DFT results

| crystal | case | functional | remark | E$_{t}$ − E$_{v}$ (+1/0), 4H-SiC [eV] |
|---|---|---|---|---|
| interstitial H near the interfaces of SiO$_{2}$ on 4H-SiC(0001) and (000-1) | 4.6 Å into the 4H-SiC from interface 1, the Si face, (0001), of 4H-SiC against SiO2, bonded to 1 C + 1 Si at charge +1, bonded to 3 Si at charge -1 | r²SCAN | one site in one model; a metastable level in HSE06; the same calculation in HSE06 missed its lab check | 1.84 |